{"formula": "the reaction Ru(cyclo[CH2CHCHCHCHCH])(C6H6)* → Ru(C6H6)* + cyclo[CH2CHCHCHCHCH]* on Ru(10-15)", "xc": "optB88-vdW//rev-vdW-DF2", "remark": "the same calculation in rev-vdW-DF2 missed its lab check", "energy barrier for the surface reaction from the adsorbed initial state [eV]": 0.38}
{"formula": "the reaction SiHCl3* → SiCl3* + H* on Mo(110)", "xc": "r2SCAN+rVV10//rev-vdW-DF2", "remark": "the same calculation in rev-vdW-DF2 missed its lab check; it probably has a faster way to split; the saddle is mainly another motion than the bond's breaking", "energy barrier for the surface reaction from the adsorbed initial state [eV]": 0.18, "ETS relative to the gas-phase reactant [eV]": -0.57}